Computed values

Within PET-OMat-S (machine-learned potential), Fe4S2SeTe (P4mm) (remark: doubtful: it includes the strain energy of another functional's geometry) is found to have an E_mix (ref. Fe2SSe and Fe2STe, both P4mm) of -2.584 meV/atom.